formula & symmetry & case & experiment & method & remark & result \\
\hline
rhombohedral Li2BaTh3Ge4 & R-3m, No. 166 & - & - & DFT-r2SCAN & - & volume 26.3 Å³/atom \\
ZnTe, doped with 10^16.7 cm⁻³ Cu, grown at 900 °C with anion share 0.75 & - & - & - & HSE (33% exact exchange) defect energies in mass action & - & log10 of the holes per cm³ 17.36; log10 of the solubility per cm³ 21.49; supersaturation -1.42 eV \\
Pb$_3$(BO$_3$)$_2$ & C2/m & - & - & DFT-r2SCAN & - & density-of-states mass of the electrons 1.65 mₑ; electron mass in the lightest direction 0.43 mₑ; electron mass in the heaviest direction 1.20 mₑ; electrons' distance to the next band at their edge 0.71 eV; density-of-states mass of the holes 3.30 mₑ; hole mass in the lightest direction 0.61 mₑ \\
Rb2BaCaF6 & P21 & - & - & DFT (LDA) & - & formation energy -3.60 eV/atom \\
ZnTeO$_4$ & P2$_1$/c & - & - & r2SCAN+rVV10 & - & volume 11.2 Å³/atom \\
CN|Si1Ge4Si1|NC at −2% strain with 19×10¹² electrons per cm² & - & - & - & our DFT code (LDA, charged gate) & - & gate voltage -1.94 V; capacitance-equivalent thickness 1.70 nm \\
Ga-doped Ge (10^19.9 cm⁻³) grown at 850 °C & - & - & - & HSE with exchange set by host (25% Si, 33% Ge) & an upper limit & log10 of the compensating charge per cm³ 12 \\
Ti2HgN & P63/mmc & - & - & DFT-r2SCAN & - & net magnetic moment 0.00 μB/atom \\
Cu(substrate)/Ni$_3$/Co$_1$/Re$_1$/Zn$_1$ strained by +2% & - & - & - & DFT-PBEsol & - & strain energy of magnet and cap 1.84 J/m² \\
rhombohedral LiCuTa2O6 & R3, No. 146 & - & - & DFT-r2SCAN & - & net magnetic moment 0.00 μB/atom \\
SrGdPt$_2$ & Pmmn & - & - & DFT-r2SCAN & the magnetic order is undecided & net magnetic moment 0.00 μB/atom \\
CaIrO3-type NaMgF$_3$ & - & - & NaMgF3 (orthorhombic perovskite, Pnma): shear modulus = 46.7 GPa (single crystal, 298 K, isotropic average) & DFT-r2SCAN & - & shear modulus 39 GPa; Young's modulus 98 GPa \\
Sc6WO12 & R-3 & - & - & DFT-HSE06 & - & computed least direct gap 4.83 eV \\
ZrGeP & P4/nmm & - & - & DFT-r2SCAN & - & net magnetic moment 0.00 μB/atom \\
ilmenite-type TiSnO$_3$ & R$\bar{3}$ & - & - & DD-r2SCANH with spin-orbit coupling & - & excess of the least direct gap over the band gap by DD-r2SCANH 0.39 eV \\
CaYPd6 & P63/mmc & - & - & DFT-r2SCAN & - & density 9.24 g/cm³; energy above competing phases 54 meV/atom; cohesive energy 4.52 eV/atom; states at Fermi level 0.66 per eV per atom \\
Ca$_6$GaSbO$_2$ & Fm$\bar{3}$m & - & - & DFT-r2SCAN & - & formation energy -1.75 eV/atom \\
copper deposited at 0.02 monolayers per second on the (100) face of copper at 365 K and +2% strain & - & - & - & DFT-PBE & - & terrace barrier 0.589 eV; descent barrier 0.601 eV \\
Mg$_2$Ni$_6$B & Fm$\bar{3}$m & (100)-oriented surface & - & DFT-r2SCAN & - & surface energy 2.14 J/m2 \\
TiC/(AlN)_14/GaN stack (ε = +0.5%, In in channel plane 2) & - & - & - & our DFT code (LDA) & planes in order from the GaN & sheet density 32.0 10¹²/cm²; mean barrier height 2.14 eV; least buckling of a nitride plane 0.53 Å; depth of the electron gas 3.40 Å; subband splitting 0.806 eV \\
LiYF$_4$ & I4$_1$/a & - & band gap = 10.48 eV & DFT-HSE06 & - & computed least direct gap 10.34 eV \\
IrSi$_2$ & C2/m & (11$\bar{1}$)-oriented surface & - & RPBE & - & adsorption energy of C by RPBE 3.61 eV; adsorption energy of CH3 by RPBE 0.12 eV; adsorption energy of C less that of CH3 by RPBE 3.49 eV \\
PdAgAu & Imm2 & (013) surface & - & DFT-r2SCAN & - & surface energy 1.12 J/m2 \\
RbKBi$_2$O$_6$ & C2 & - & - & DFT-r2SCAN & - & formation energy -1.22 eV/atom \\
Mg$_2$V$_2$O$_7$ & P$\bar{1}$ & - & - & an optimally tuned hybrid & - & computed band gap 5.06 eV \\
Ba2CaB6O12 & R-3 & - & - & r2SCAN+rVV10 & - & net magnetic moment 0.00 μB/atom \\
GaP (dopant: Be, doping density: 10^18/cm³, growth: 600 °C at anion share 0.7) & - & - & - & VASP (PBEsol) & - & log10 of the holes per cm³ 17.91; log10 of the solubility per cm³ 19.29; supersaturation -0.453 eV \\
CuI, doped with 10^18 cm⁻³ Na, grown at 250 °C with anion share 0.9 & - & - & - & HSE (33% exact exchange) defect energies in mass action & an upper limit & log10 of the compensating charge per cm³ 12 \\
PaSiSe & I4/mmm & - & - & DFT-r2SCAN & - & volume 21.4 Å³/atom \\
Ti3N2S & P4/nmm & (001) surface & - & DFT-r2SCAN & - & work function 4.17 eV \\
CuScO$_2$ doped to 10^18 cm⁻³ with magnesium, grown at 510 °C in 10^−1.5 bar of hydrogen with anion and copper shares of 0.53 and 1 respectively, and subsequently annealed at 510 °C & - & - & - & VASP (PBEsol) & hydrogen from H2 or its compound with the anion, whichever gives it the lower chemical potential & acceptor level 0.256 eV \\
VW & P4/nmm & (001)-oriented surface & - & DFT-PBE & - & surface energy 3.08 J/m2 \\